Calculated properties

DFT (LDA) predicts that substitutional Mo on the Cu site in anti-ReO3 cuprous nitride (substituted fraction x = 1/24) has a ΔE_sub of 2.27 eV.

HSE06+D3 gives ScSb5Se6Te3 (Cm) a calculated band gap of 0.95 eV.

DFT (r2SCAN) predicts that Pd3AuZn4 (110) (P4/mmm) (8.2 Å thick layer) (remark: doubtful) has a density of states N(E) averaged over approximately EF ± 0.2 eV of 0.440 states/eV per atom.

DFT (LDA) gives a neutral Ga vacancy (site 3 of 6) in Ga2NAs (Pm) (24-atom cell, from the pure elements) (remark: doubtful: it includes the strain energy of another functional's geometry) a formation energy of 1.80 eV.

DFT-PBEsol predicts that Ca3YZr2N6 (010) (C2/m) (5.0 Å thick layer) has a workfunction of 3.66 eV.

HSE06+D3(BJ) gives Sb substituting for Te (site 4 of 4) in HfZr3Se4Te4 (Cm) (12.5% Sb) a density of states N(E) averaged over approximately EF ± 0.4 eV of 0.152 states/eV per atom.

DFT-PBEsol predicts that Y8Au4MgInGa2 (P2/m) has an E_form of -0.65 eV/atom.

hybrid DFT (HSE06) predicts that substitutional Te on the W site in alpha-tungstic oxide (P4/nmm) (substituted fraction x = 1/8) has a calculated largest energy gap near the Fermi level of 2.154 eV and a calculated energy gap between occupied and unoccupied states of 2.154 eV. In experiments on undoped WO3 (phase not stated), the band gap is 2.8 eV (orthorhombic).

PBEsol+D3(BJ) predicts that Sr5Au2O8 (I4/mmm) (remark: doubtful: it includes the strain energy of another functional's geometry) has an E_form of -2.27 eV/atom.

DFT-PBEsol gives Ag9Cu (P2/m) a V/N of 16.2 Å^3/atom.

DFT (r2SCAN) gives In5P3Sb2 (100) (C2) (14.5 Å thick layer) a valence band maximum below the vacuum level of 4.53 eV.

DFT (r2SCAN) gives Cl substituting for C (next to 6 Ti) in Ti3TaGa2C2 (P3m1) (1 in 8) a cell parameter a of 3.097 Å, a c-axis lattice parameter of 13.44 Å, an average distance from the dopant site to its 6 nearest neighbors of 2.289 Å and a ΔV/V (per-atom volumes) of 1.810 %.

optPBE-vdW predicts that Hf3TiCr2Ir2 (I4mm) has a total magnetic moment per atom of 0.19 μB per atom.

hybrid DFT (HSE06) predicts that Ca4Mg4Si3Ge (I4mm) has an energy relative to the composition-weighted average of CaMgGe and CaMgSi in their P4/nmm forms of 0.118 meV per atom.

DFT (LDA) predicts that Ti5AlPb2 (101) (I4/mcm) (11.6 Å thick layer) has a density of states N(E) averaged over approximately EF ± 0.2 eV of 1.351 states/eV per atom.

DFT-PBEsol gives LiCu2AgZrSe4 (P-42m) an effective mass of electrons of 0.27 mₑ.

DFT-PBEsol gives CdSnCl6 (R-3) a G_Hill of 14.84 GPa, an E_VRH of 37.52 GPa, an elastic constant C11 of 40.99 GPa, an elastic constant C12 of 12.46 GPa and an elastic constant C13 of 20.65 GPa.

r2SCAN+SOC gives the (110) surface of Sc2SbTe (P4/mmm) (8.7 Å film) a workfunction of 3.47 eV.

DFT (r2SCAN) predicts that W7Ag (010) (Cmmm) (4.4 Å thick layer) has a γ_surf of 2.86 J/m^2.

DFT-PBEsol predicts that substitutional Ir on the Ru site (site 4 of 4) in TaNbRu4Rh2 (Pmm2) (substituted fraction x = 1/16) has a density of states N(E) averaged over approximately EF ± 0.4 eV of 0.909 states/eV per atom.

DFT-PBEsol gives Ca6AgGa5 (010) (Cmmm) (7.7 Å thick layer) a calculated band gap of 0.00 eV.

DFT (r2SCAN) gives TlHF2 (C2/m) (remark: doubtful) a hole conductivity effective mass (directional harmonic mean) of 3.173 mₑ.

r2SCAN+D3(BJ) predicts that a neutral missing Ta atom (17-fold site) in Ta5BGe3 (P63/mcm) (vs. pure elements, 36 atoms/cell) has a formation energy of 2.37 eV.

DFT (r2SCAN) gives Be substituting for Al (next to 2 As and 2 Sb) in InAl4As3Sb2 (C2) (1 in 12) a calculated largest energy gap near the Fermi level of 1.456 eV and a calculated energy gap between occupied and unoccupied states of 0.000 eV.

DFT (r2SCAN) gives Pb3SnSe2Te2 (P1) a calculated largest energy gap near the Fermi level of 0.538 eV and a calculated energy gap between occupied and unoccupied states of 0.538 eV.

HSE03 gives SiAsS (P-1) a calculated direct band gap of 2.459 eV and a hole conductivity effective mass (directional harmonic mean) of 1.135 mₑ.

WC gives a neutral missing Y atom in YFe2GeP (I4mm) (supercell size: 25 atoms) (remark: doubtful: the average over energy may be far from the value at the Fermi level itself, and can even change the other way) a density of states N(E) averaged over approximately EF ± 0.4 eV of 0.780 states/eV per atom.

hybrid DFT (HSE06) gives RuNi4Al5 (110) (P4/m) (13.6 Å thick layer) (remark: doubtful: it includes the strain energy of another functional's geometry) a γ_surf of 2.15 J/m^2.

DFT (LDA) gives CdAl4As4Se (R3m) a hole conductivity effective mass (directional harmonic mean) of 0.238 mₑ.

HISS gives LuSeO3Cl (010) (Pnma) (6.8 Å thick layer) a valence band maximum below the vacuum level of 8.87 eV.

DFT (r2SCAN) gives LiTlZnSe2 (010) (C2/m) (6.2 Å thick layer) a valence band maximum below the vacuum level of 5.20 eV.

DFT (r2SCAN) gives Cr2Fe (010) (Fmmm) (9.7 Å thick layer) (remark: doubtful: the cells may be in different spin or electronic states, so their differences needn't come from the stated change) a γ_surf of 2.85 J/m^2.